DFT results

[r2SCAN on HSE06 geometries] wurtzite aluminum nitride, Ca_Al-Sc_Al associate, charge +1, spin 1, about Cs symmetry, nucleus: Al with 4 N at 1.86 to 1.90 Å, 1.9 Å from the atom with the most spin, mean of 2 alike: quadrupole coupling eQVzz/h of ²⁷Al = 5.90 MHz, net spin on the atom (in its Voronoi cell) = -0.005 electrons